According to transition-state theory on r2SCAN+rVV10, the reaction [C6H13S]* + Mo(CO)6 → [C6H13S]Mo(CO)5* + CO at a full inhibitor layer of hexanethiol (bound by HexSH → C6H13S* + ½ H2; 5.6 per nm²), less one molecule per cell, on bare TiN(100) (1.78 nm² cell, gas at 10 Pa) (remark: not checked against measurements; a higher saddle may lie on the way; from a constrained structure, not a true saddle; other bonds change too; with estimated vibrations) has a base-10 logarithm of the reverse rate coefficient in s⁻¹ at 250 °C of 8.9.